crystal  symmetry  system  method  remark  result  measured
BeMg3Se4  #121  temperature: 300  Boltzmann equation in PET-MAD, on a structure that the potential relaxed and DFT didn't  -  mean lattice thermal conductivity at 300 K by the Boltzmann equation in a learned potential 20.33 W/(m K); lattice thermal conductivity in its best direction at 300 K by the Boltzmann equation in a learned potential 21.05 W/(m K); lattice thermal conductivity in its worst direction at 300 K by the Boltzmann equation in a learned potential 18.90 W/(m K); ratio of the best direction's lattice thermal conductivity to the worst's at 300 K by the Boltzmann equation in a learned potential 1.11; mean lattice thermal conductivity with one isotope of each element at 300 K by the Boltzmann equation in a learned potential 22.25 W/(m K); mean width of the phonons, as a share of their frequency, at 300 K by the Boltzmann equation in a learned potential 0.65 %  -
SrRuO3 (SRO)  #62  temperature: 300  Boltzmann equation in PET-OMat, on a structure that the potential relaxed and DFT didn't  without scattering by electrons or spins  mean lattice thermal conductivity at 300 K by the Boltzmann equation in a learned potential 3.57 W/(m K); lattice thermal conductivity in its best direction at 300 K by the Boltzmann equation in a learned potential 3.86 W/(m K); lattice thermal conductivity in its worst direction at 300 K by the Boltzmann equation in a learned potential 3.41 W/(m K); ratio of the best direction's lattice thermal conductivity to the worst's at 300 K by the Boltzmann equation in a learned potential 1.13; mean lattice thermal conductivity with one isotope of each element at 300 K by the Boltzmann equation in a learned potential 3.59 W/(m K); lattice thermal conductivity along a at 300 K by the Boltzmann equation in a learned potential 3.41 W/(m K)  thermal conductivity = 5.97 W/(m K) (perovskite)
Mg8Cs2Te9  #221  temperature: 300  Boltzmann equation in PET-MAD, on a structure that the potential relaxed and DFT didn't  -  mean lattice thermal conductivity at 300 K by the Boltzmann equation in a learned potential 0.76 W/(m K); lattice thermal conductivity in its best direction at 300 K by the Boltzmann equation in a learned potential 0.76 W/(m K); lattice thermal conductivity in its worst direction at 300 K by the Boltzmann equation in a learned potential 0.76 W/(m K); ratio of the best direction's lattice thermal conductivity to the worst's at 300 K by the Boltzmann equation in a learned potential 1.00; mean lattice thermal conductivity with one isotope of each element at 300 K by the Boltzmann equation in a learned potential 0.76 W/(m K); mean width of the phonons, as a share of their frequency, at 300 K by the Boltzmann equation in a learned potential 2.02 %  -
Ba4ZrBi4  P21/c  temperature: 300  Boltzmann equation in PET-MAD, on a structure that the potential relaxed and DFT didn't  -  mean lattice thermal conductivity at 300 K by the Boltzmann equation in a learned potential 0.32 W/(m K); lattice thermal conductivity in its best direction at 300 K by the Boltzmann equation in a learned potential 0.36 W/(m K); lattice thermal conductivity in its worst direction at 300 K by the Boltzmann equation in a learned potential 0.28 W/(m K); ratio of the best direction's lattice thermal conductivity to the worst's at 300 K by the Boltzmann equation in a learned potential 1.28; mean lattice thermal conductivity with one isotope of each element at 300 K by the Boltzmann equation in a learned potential 0.32 W/(m K); mean width of the phonons, as a share of their frequency, at 300 K by the Boltzmann equation in a learned potential 2.64 %  -
Cs2SrGeO4  P21/c  temperature: 300  Boltzmann equation in PET-MAD, on a structure that the potential relaxed and DFT didn't  -  mean lattice thermal conductivity at 300 K by the Boltzmann equation in a learned potential 0.76 W/(m K); lattice thermal conductivity in its best direction at 300 K by the Boltzmann equation in a learned potential 0.80 W/(m K); lattice thermal conductivity in its worst direction at 300 K by the Boltzmann equation in a learned potential 0.74 W/(m K); ratio of the best direction's lattice thermal conductivity to the worst's at 300 K by the Boltzmann equation in a learned potential 1.09; mean lattice thermal conductivity with one isotope of each element at 300 K by the Boltzmann equation in a learned potential 0.76 W/(m K); mean width of the phonons, as a share of their frequency, at 300 K by the Boltzmann equation in a learned potential 4.53 %  -
Sc2ZnO4  #227  temperature: 300  Boltzmann equation in PET-MAD, on a structure that the potential relaxed and DFT didn't  -  mean lattice thermal conductivity at 300 K by the Boltzmann equation in a learned potential 13.81 W/(m K); lattice thermal conductivity in its best direction at 300 K by the Boltzmann equation in a learned potential 13.81 W/(m K); lattice thermal conductivity in its worst direction at 300 K by the Boltzmann equation in a learned potential 13.81 W/(m K); ratio of the best direction's lattice thermal conductivity to the worst's at 300 K by the Boltzmann equation in a learned potential 1.00; mean lattice thermal conductivity with one isotope of each element at 300 K by the Boltzmann equation in a learned potential 13.96 W/(m K); mean width of the phonons, as a share of their frequency, at 300 K by the Boltzmann equation in a learned potential 1.88 %  -
PdCoTaMgSb2  #24  temperature: 300  Boltzmann equation in PET-MAD, on a structure that the potential relaxed and DFT didn't  -  mean lattice thermal conductivity at 300 K by the Boltzmann equation in a learned potential 5.86 W/(m K); lattice thermal conductivity in its best direction at 300 K by the Boltzmann equation in a learned potential 6.38 W/(m K); lattice thermal conductivity in its worst direction at 300 K by the Boltzmann equation in a learned potential 5.38 W/(m K); ratio of the best direction's lattice thermal conductivity to the worst's at 300 K by the Boltzmann equation in a learned potential 1.19; mean lattice thermal conductivity with one isotope of each element at 300 K by the Boltzmann equation in a learned potential 5.90 W/(m K); mean width of the phonons, as a share of their frequency, at 300 K by the Boltzmann equation in a learned potential 1.00 %  -
ZnMgSeS  #156  temperature: 300  Boltzmann equation in PET-MAD, on a structure that the potential relaxed and DFT didn't  -  mean lattice thermal conductivity at 300 K by the Boltzmann equation in a learned potential 14.61 W/(m K); lattice thermal conductivity in its best direction at 300 K by the Boltzmann equation in a learned potential 17.77 W/(m K); lattice thermal conductivity in its worst direction at 300 K by the Boltzmann equation in a learned potential 8.28 W/(m K); ratio of the best direction's lattice thermal conductivity to the worst's at 300 K by the Boltzmann equation in a learned potential 2.15; mean lattice thermal conductivity with one isotope of each element at 300 K by the Boltzmann equation in a learned potential 15.34 W/(m K); mean width of the phonons, as a share of their frequency, at 300 K by the Boltzmann equation in a learned potential 0.91 %  -
Sr3TeO6 (strontium orthotellurate)  #14  temperature: 300  Boltzmann equation in PET-MAD, on a structure that the potential relaxed and DFT didn't  -  mean lattice thermal conductivity at 300 K by the Boltzmann equation in a learned potential 1.31 W/(m K); lattice thermal conductivity in its best direction at 300 K by the Boltzmann equation in a learned potential 1.61 W/(m K); lattice thermal conductivity in its worst direction at 300 K by the Boltzmann equation in a learned potential 1.03 W/(m K); ratio of the best direction's lattice thermal conductivity to the worst's at 300 K by the Boltzmann equation in a learned potential 1.56; mean lattice thermal conductivity with one isotope of each element at 300 K by the Boltzmann equation in a learned potential 1.31 W/(m K); mean width of the phonons, as a share of their frequency, at 300 K by the Boltzmann equation in a learned potential 3.06 %  -